DFT results

tetragonal-phase (P4mm) PbTiO₃(001) with RuO₂-terminated SrRuO₃(001) top and bottom contacts shorted together (25 cation planes thick, ending in PbO, cubic perovskite SrRuO3 strained to fit the film, abrupt single-domain model) was studied in r²SCAN+rVV10 (remark: this method missed its lab check; carriers spilled into the film in r2SCAN+rVV10, so barriers and fields reflect a pinned band edge, not the interface; includes any change in the interface's bonding), where its change in electron barrier height on polarisation reversal (pointing away from the electrode minus towards it) equals 1.40 eV, its switching-induced shift of the electron injection barrier, extrapolated to a thick film (P away from minus toward the electrode) equals 1.69 eV and its effective screening length equals 0.082 angstrom.

a shorted capacitor of wurtzite Al0.86Sc0.14N (0001) between Ru(0001) electrodes (8 cation planes thick, ordered alloy with zigzag chains of the rarer cation, hcp Ru strained to fit the film, abrupt single-domain model) was studied in r²SCAN+rVV10 (remark: this method missed its lab check; includes any change in the interface's bonding), where its change in electron barrier height on polarisation reversal (pointing away from the electrode minus towards it) equals -0.33 eV, its switching-induced shift of the electron injection barrier, extrapolated to a thick film (P away from minus toward the electrode) equals -0.32 eV and its effective screening length equals -0.012 angstrom.

Within r²SCAN+rVV10, a shorted capacitor of polar (Pca21) Hf0.5Zr0.5O2 (111) between Ru(0001) electrodes (6 cation planes thick, ordered alloy, hcp Ru strained to fit the film, abrupt single-domain model, polarization counted from cubic fluorite, with 1/2 O removed for each outermost cation at its top interface, at the top electrode) (remark: this method missed its lab check; includes any change in the interface's bonding) is found to have a change in electron barrier height on polarisation reversal (pointing away from the electrode minus towards it) of 0.03 eV, a switching-induced shift of the electron injection barrier, extrapolated to a thick film (P away from minus toward the electrode) of 0.03 eV and an effective screening length of 0.005 angstrom.

a shorted capacitor of wurtzite AlN (0001) between Ti-ended TiN(111) electrodes (8 cation planes thick, rock-salt TiN strained to fit the film, abrupt single-domain model) was studied in PBEsol on r²SCAN+rVV10 geometries (remark: the same calculation in r2SCAN+rVV10 missed its lab check; sensitive to spin; includes any change in the interface's bonding), where its change in electron barrier height on polarisation reversal (pointing away from the electrode minus towards it) equals -0.28 eV.

the Mo/o-Hf₀.₅Zr₀.₅O₂/Mo stack in short circuit ((001)-oriented Pca2_1 film, (110)-oriented metal) (8 cation planes thick, ordered alloy, bcc Mo strained to fit the film, abrupt single-domain model, polarization counted from cubic fluorite, with W in place of all the outermost cations and 1 O added for each outermost cation at its top interface, at the top electrode) was studied in PBEsol with a finer k-mesh on r²SCAN+rVV10 geometries (remark: the same calculation in r2SCAN+rVV10 missed its lab check; includes any change in the interface's bonding), where its change in electron barrier height on polarisation reversal (pointing away from the electrode minus towards it) equals 0.76 eV.

a PbTiO₃(001) thin-film capacitor (polar tetragonal P4mm phase) with Ru-terminated RuAl(001) electrodes at zero bias (short circuit) (17 cation planes thick, ending in PbO, CsCl-type RuAl strained to fit the film, abrupt single-domain model) was studied in TASK on r²SCAN+rVV10 geometries (remark: the same calculation in r2SCAN+rVV10 missed its lab check; the electrode is strained by up to 8.0%; includes any change in the interface's bonding), where its change in electron barrier height on polarisation reversal (pointing away from the electrode minus towards it) equals -0.18 eV.

a shorted capacitor of wurtzite AlN (0001) between VN(001) electrodes (8 cation planes thick, rock-salt VN strained to fit the film, abrupt single-domain model) was studied in RPBE on r²SCAN+rVV10 geometries (remark: the same calculation in r2SCAN+rVV10 missed its lab check; the electrode is strained by up to 7.3%; an electrode reconstructed; sensitive to spin; includes any change in the interface's bonding), where its change in electron barrier height on polarisation reversal (pointing away from the electrode minus towards it) equals -0.11 eV.

Within LDA on r²SCAN+rVV10 geometries, a shorted Hf₀.₅Zr₀.₅O₂-based FeCAP (Pca21 phase, (001) orientation) with CoSi₂(001) electrodes terminated by silicon (6 cation planes thick, ordered alloy, fluorite-type CoSi2 strained to fit the film, abrupt single-domain model, polarization counted from cubic fluorite) (remark: the same calculation in r2SCAN+rVV10 missed its lab check; the electrode is strained by up to 5.1%; the film is so thin that its interfaces distort its middle; includes any change in the interface's bonding) is found to have a change in electron barrier height on polarisation reversal (pointing away from the electrode minus towards it) of 0.05 eV.

Within RPBE on r²SCAN+rVV10 geometries, a short-circuited metal-ferroelectric-metal capacitor with (001)-oriented Pca21 Hf₀.₅Zr₀.₅O₂ and IrAl(110) electrodes (8 cation planes thick, ordered alloy, CsCl-type IrAl strained to fit the film, abrupt single-domain model, polarization counted from cubic fluorite) (remark: the same calculation in r2SCAN+rVV10 missed its lab check; includes any change in the interface's bonding) is found to have a change in electron barrier height on polarisation reversal (pointing away from the electrode minus towards it) of -0.01 eV.

a BaTiO₃(001) thin-film capacitor (polar tetragonal P4mm phase) with Co-terminated CoAl(001) electrodes at zero bias (short circuit) (17 cation planes thick, ending in TiO2, CsCl-type CoAl strained to fit the film, abrupt single-domain model) was studied in RPBE on r²SCAN+rVV10 geometries (remark: the same calculation in r2SCAN+rVV10 missed its lab check; carriers spilled into the film in r2SCAN+rVV10, so barriers and fields reflect a pinned band edge, not the interface; includes any change in the interface's bonding), where its change in electron barrier height on polarisation reversal (pointing away from the electrode minus towards it) equals 0.60 eV.

Within RPBE on r²SCAN+rVV10 geometries, the Ru(0001)/w-AlN(0001)/Ru(0001) junction in short circuit (8 cation planes thick, hcp Ru strained to fit the film, abrupt single-domain model) (remark: the same calculation in r2SCAN+rVV10 missed its lab check; sensitive to the k-mesh; includes any change in the interface's bonding) is found to have a change in electron barrier height on polarisation reversal (pointing away from the electrode minus towards it) of -0.18 eV.

Within LDA on r²SCAN+rVV10 geometries, a short-circuited NiAl(001)/AlN(0001)/NiAl(001) capacitor with a wurtzite film and Ni-terminated electrodes (8 cation planes thick, CsCl-type NiAl strained to fit the film, abrupt single-domain model) (remark: the same calculation in r2SCAN+rVV10 missed its lab check; the electrode is strained by up to 6.0%; includes any change in the interface's bonding) is found to have a change in electron barrier height on polarisation reversal (pointing away from the electrode minus towards it) of 0.59 eV.

a shorted capacitor of wurtzite Al0.67Sc0.33N (0001) between Ir-ended IrAl(001) electrodes (8 cation planes thick, ordered alloy with zigzag chains of the rarer cation, CsCl-type IrAl strained to fit the film, abrupt single-domain model) was studied in PBEsol on r²SCAN+rVV10 geometries (remark: the same calculation in r2SCAN+rVV10 missed its lab check; the electrode is strained by up to 5.7%; includes any change in the interface's bonding), where its change in electron barrier height on polarisation reversal (pointing away from the electrode minus towards it) equals 0.41 eV.

Within RPBE on r²SCAN+rVV10 geometries, a short-circuited RhAl(001)/Al₀.₆₇Sc₀.₃₃N(0001)/RhAl(001) capacitor with a wurtzite film and Rh-terminated electrodes (8 cation planes thick, ordered alloy with zigzag chains of the rarer cation, CsCl-type RhAl strained to fit the film, abrupt single-domain model) (remark: the same calculation in r2SCAN+rVV10 missed its lab check; the electrode is strained by up to 5.3%; includes any change in the interface's bonding) is found to have a change in electron barrier height on polarisation reversal (pointing away from the electrode minus towards it) of 0.87 eV.

Within LDA on r²SCAN+rVV10 geometries, a short-circuited metal-insulator-metal stack (metal: Au(111), insulator: wurtzite AlN(0001)) (8 cation planes thick, fcc Au strained to fit the film, abrupt single-domain model) (remark: the same calculation in r2SCAN+rVV10 missed its lab check; the electrode is strained by up to 6.6%; includes any change in the interface's bonding) is found to have a change in electron barrier height on polarisation reversal (pointing away from the electrode minus towards it) of 1.06 eV.

a shorted capacitor of wurtzite AlN (0001) between W(110) electrodes (6 cation planes thick, bcc W strained to fit the film, abrupt single-domain model) was studied in r²SCAN+rVV10 (remark: this method missed its lab check; the film is so thin that its interfaces distort its middle; includes any change in the interface's bonding), where its change in electron barrier height on polarisation reversal (pointing away from the electrode minus towards it) equals -0.88 eV, its switching-induced shift of the electron injection barrier, extrapolated to a thick film (P away from minus toward the electrode) equals -0.85 eV and its effective screening length equals -0.028 angstrom.